Simulation summary

r2SCAN+D3(BJ) run on ZnSc2SiO6 in I4/m, No. 87 finished: lowest optical-branch frequency at the BZ center (negative for an imaginary mode) = -301.6 1/cm